Computed values

| crystal | symmetry | case | functional | remark | result |
|---|---|---|---|---|---|
| antifluorite Li$_2$S | Fm$\bar{3}$m, No. 225 | -2% uniaxial deformation along [111] | GW (G₀W₀@PBE) | - | calculated E$_g$ 5.02 eV |
| Cu3Au-type Pt$_3$Sc | - | +3% uniaxial deformation along [001] | DFT (PBE) | - | D(E) averaged from about 0.2 eV below to about 0.2 eV above E$_F$ 0.682 states/eV per atom; Fermi-surface average of v$_F$ 3.866 10⁵ m/s |
| HfTa$_3$C$_4$ | I4/mmm, No. 139 | - | r2SCAN meta-GGA | - | lowest optical-branch frequency at the BZ center (negative for an imaginary mode) 104.0 cm^-1 |
| LiNa$_3$Cl$_4$ | Pm$\bar{3}$m, No. 221 | - | PET-OMAD-S (machine-learned potential) | doubtful: the cell and its end members may not have kept one structure | E$_{mix}$ (ref. LiCl and NaCl, both Fm$\bar{3}$m) 26.11 meV atom⁻¹ |
| CuNiCoMo | I$\bar{4}$m2, No. 119 | - | DFT (PBEsol) | - | D(E) averaged from about 0.2 eV below to about 0.2 eV above E$_F$ 0.764 states/eV per atom; Fermi-surface average of v$_F$ 2.862 10⁵ m/s; modulus of rigidity (Hill average) 90.77 GPa; VRH Young's modulus 242.9 GPa; elastic stiffness coefficient c$_{11}$ 324.9 GPa; elastic stiffness coefficient c$_{12}$ 235.1 GPa |
| GaBP2 | P-4m2 | at 1.5 GPa | GW (G₀W₀@PBE) | - | calculated minimum vertical band gap 1.412 eV |
| Ta2VB6 | R-3m | - | DFT (PBEsol) | - | bulk elastic modulus 310 GPa |
| Al$_2$CuNi | P4/mmm, No. 123 | - | DFT-LDA | - | bulk elastic modulus 165 GPa |